Calculated properties

tetragonal ZrMoN in No. 129 / LDA / total magnetic moment per atom: 0.00 μB/atom